We ran PBEsol on Zn₃Mg₂SSe₄ (space group R3m, rhombohedral) and found that its enthalpy of formation is -0.89 eV per atom.
We ran PBEsol on Al₃In₃PAs₅ (space group P3m1, trigonal) and found that its enthalpy of formation is -0.30 eV per atom.
We ran WC on AlKS₂ (space group I4̄m2, tetragonal) (remark: doubtful: it includes the strain energy of another functional's geometry) and found that its enthalpy of formation is -1.26 eV per atom.
When Mo₂V₄N₃ (space group C2, monoclinic) is calculated with PET-OMat-S (machine-learned potential), the enthalpy of formation is -0.80 eV per atom.
When RuCu3 (space group I4/mmm) is calculated with r2SCAN+D3(BJ)-ATM, the enthalpy of formation is 0.31 eV per atom.
When Cs2Sn2PSb (space group P3m1) is calculated with LDA, the enthalpy of formation is -0.34 eV per atom.
When RuLiF₆ (space group P312, trigonal) is calculated with GAM, the enthalpy of formation is -2.10 eV per atom.
We ran TM on RuAu₂Br₆ (space group R3̄, rhombohedral) (remark: doubtful: it includes the strain energy of another functional's geometry) and found that its enthalpy of formation is -0.22 eV per atom.
We ran TM on PtRuTi₄Si₄ (space group C2/m, monoclinic) and found that its enthalpy of formation is -0.88 eV per atom.
When ZnHg₂SSe₂ (space group P3m1, trigonal) is calculated with HSE06, the enthalpy of formation is -0.46 eV per atom.
We ran PBEsol on FeTi₃ (space group Immm, orthorhombic) and found that its enthalpy of formation is -0.21 eV per atom.
When Ga₃AuBa (space group I4mm, tetragonal) is calculated with PET-OMat-S (machine-learned potential), the enthalpy of formation is -0.53 eV per atom.
When NaCuS (space group P4/nmm) is calculated with PET-OMAD-S (machine-learned potential), the enthalpy of formation is -0.65 eV per atom.
We ran LDA on ZrSc₂Ba₃S₅O₄ (space group P1, triclinic) (remark: doubtful: it includes the strain energy of another functional's geometry) and found that its enthalpy of formation is -2.83 eV per atom.
When AlKH₂ (space group Cmcm, orthorhombic) is calculated with HSE06, the enthalpy of formation is -0.22 eV per atom.
When Cs4Cu4TeSe3 (space group Cm) is calculated with HSE06, the enthalpy of formation is -0.85 eV per atom.
We ran r2SCAN on ordered Zn₀.₇₅Hg₀.₂₅Te (space group R3m, rhombohedral) and found that its enthalpy of formation is -0.46 eV per atom.
We ran HSE06 on InZr₄AgC₂ (space group P6̄m2, hexagonal) and found that its enthalpy of formation is -0.69 eV per atom.
When ordered PbS₀.₈Se₀.₂ (space group I4/mmm, tetragonal) is calculated with HSE06, the enthalpy of formation is -0.57 eV per atom.
We ran PBEsol on RuNiCuAl2 (space group I4mm) and found that its enthalpy of formation is -0.48 eV per atom.
When Lu2PbCl2 (space group R-3m) is calculated with HSE06+D3(BJ), the enthalpy of formation is -1.49 eV per atom.
We ran PET-OMat-S+D3(BJ) (machine-learned potential) on Ca₅SrSe₆ (space group C2/m, monoclinic) and found that its enthalpy of formation is -2.09 eV per atom.
When W₂SrO₆ (space group C2/m, monoclinic) is calculated with r2SCAN, the enthalpy of formation is -2.56 eV per atom.
We ran PBEsol on AlInCu₂Te₄ (space group I4̄, tetragonal) and found that its enthalpy of formation is -0.25 eV per atom.